Simulation summary

Within PBEsol, La₃PSeS (C2, No. 5) is found to have a calculated band gap of 0.00 eV.

Ba₂FeO₂F₂ (I4/mmm, No. 139) was studied in PBEsol+DMFT, where its largest lasting moment of a d shell in the paramagnet equals 3.815 μB and its largest instantaneous moment of a d shell equals 3.843 μB.

MnAlSn (I4mm, No. 107) was studied in PET-OMat-S (machine-learned potential), where its volume equals 15.7 Å³ per atom.

NbMoW₂ (P4/mmm, No. 123) was studied in LAK (remark: doubtful: it includes the strain energy of another functional's geometry), where its energy of mixing from NbW3 and NbMo3 in the P4/mmm structure equals 21.95 meV/atom.

Within PBEsol, B₂NP (Pmc2₁, No. 26) ((100) biaxial strain, ε = -2.4%) is found to have a volume of 8.2 Å³ per atom.

Within BEEF-vdW, Ir₅Pt₃ (P4/mmm, No. 123) is found to have a calculated band gap of 0.00 eV.

MnZn₄ (Im-3m, No. 229) was studied in LDA (remark: not the ground state), where its calculated band gap equals 0.00 eV.

BaSrZnWO₆ (F-43m, No. 216) was studied in HSE06, where its lattice constant a equals 8.037 Å, its density equals 7.295 g/cm³ and its mean distance to the nearest neighbour equals 2.117 Å.